Simulation summary

PBEsol gives tetragonal GaCuBe2Te4 (I-42m) a harmonic average of the effective mass of holes over crystal directions of 0.232 m_e, a Hill shear modulus of 32.34 GPa, a Hill Young's modulus E_H of 81.92 GPa, a single-crystal elastic constant C11 of 87.89 GPa and a single-crystal elastic constant C12 of 43.49 GPa.

r2SCAN gives triclinic GaSnCsF6 (P1) (remark: doubtful) a harmonic average of the effective mass of holes over crystal directions of 2.429 m_e.